the reaction Ru(chd)* + O* → Ru(cyclo[CH2CHCHCHCHCH])* + OH* on Ru(10-15) (chd: 1,3-cyclohexadiene) was studied in RPBE//rev-vdW-DF2 (remark: the barrier may be far too high, as the path may not begin at the reactant's lowest pose), where its activation barrier from the separately adsorbed reactants equals 1.57 eV.

the reaction MoO2Cl2* + Zn* → MoO2Cl* + ZnCl* on Mo(110) precovered with 14.3 Zn per nm² (1.12 nm² cell) was studied in RPBE//rev-vdW-DF2 (remark: the barrier may be too low, as DFT didn't follow the whole path; DFT didn't follow the whole path), where its activation barrier from the separately adsorbed reactants equals 0.11 eV.